Simulation summary

r²SCAN molecular dynamics run on bare wurtzite ZnO(10-10), recoil ejection of O from the surface, T = 0 K, cell area A = 1.34 nm², E_recoil = 7.07 eV, outward and ⊥ surface, outermost O bound to 3 substrate Zn atoms, single trajectory finished: magnetic moment within the O's atomic spheres (at 5.95 fs) = 0.00 μB, magnetic moment within the O's atomic spheres (at 12.71 fs) = 0.00 μB, magnetic moment within the O's atomic spheres (at 19.88 fs) = 0.52 μB, magnetic moment within the O's atomic spheres (at 30.82 fs) = 1.20 μB, magnetic moment within the O's atomic spheres (at 43.82 fs) = 1.32 μB, magnetic moment within the O's atomic spheres (at 61.75 fs) = 1.44 μB
r²SCAN molecular dynamics run on bare monoclinic HfO2(-111), recoil ejection of O from the surface, kick along the outward normal to the O atom, which has 2 O-Hf bonds to the surface and is outermost, 1.31 nm² cell at 0 K, one trajectory after a recoil of 10.97 eV finished: magnetic moment within the O's atomic spheres (at 56.59 fs) = 1.21 μB, magnetic moment within the O's atomic spheres (at 69.07 fs) = 1.24 μB
r²SCAN molecular dynamics run on fluorinated monoclinic ZrO2(001), with 7.5 bridging F per nm², recoil ejection of O from the surface, 10.43 eV primary knock-on atom O, 0.22 Å deeper than the outermost atom, 2 O–Zr bonds to the slab, directed along the normal toward vacuum, 1.07 nm² cell, 0 K, one simulation finished: magnetic moment within the O's atomic spheres (at 4.94 fs) = 0.00 μB, magnetic moment within the O's atomic spheres (at 10.75 fs) = 0.00 μB, magnetic moment within the O's atomic spheres (at 16.94 fs) = 0.93 μB, magnetic moment within the O's atomic spheres (at 25.94 fs) = 1.05 μB, magnetic moment within the O's atomic spheres (at 36.87 fs) = 1.19 μB, magnetic moment within the O's atomic spheres (at 49.99 fs) = 1.29 μB
r²SCAN molecular dynamics run on initially clean W(110) surface with O at a coverage of 1.2 × 10¹⁴ cm⁻², recoil ejection of O from the surface, T = 0 K, cell area A = 0.85 nm², E_recoil = 7.635 eV, outward and ⊥ surface, outermost O bound to 3 substrate W atoms, single trajectory finished: magnetic moment within the O's atomic spheres (at 5.82 fs) = 0.00 μB, magnetic moment within the O's atomic spheres (at 12.95 fs) = 0.00 μB, magnetic moment within the O's atomic spheres (at 23.22 fs) = 1.05 μB, magnetic moment within the O's atomic spheres (at 34.91 fs) = 1.25 μB, magnetic moment within the O's atomic spheres (at 52.47 fs) = 1.37 μB